According to HSE06 on r2SCAN+rVV10 geometries, a free-standing (111) slab of polar orthorhombic (Pca21) HfO2 with 2 cation layers (c-axis polarization, 4 H2O added to each side of the slab, in-plane cell area 45 Å²) (remark: not checked against measurements) has a parent bulk phase energy with the monoclinic (P21/c) bulk set to zero of 72.4 meV per cation.